{"formula": "WMoTe₄", "sg": "P2₁/m", "case": "Te-site P (PTe) (site 4 of 4), 3.12% P doping", "xc": "r2SCAN+D3(BJ)", "N(E) within ~0.4 eV of EF [states/eV per atom]": 0.282}